Calculated properties

- amorphous Ga-Zn oxide (Ga:Zn = 1:2), 24 Ga atoms, defect-free, quenched sample 7: r²SCAN (remark: not checked against measurements; a learned potential made the glass) mean initial-state Ga 1s BE shift of the 23 atoms with 4 O nearest neighbors (vs. the overall Ga mean) 0.01 eV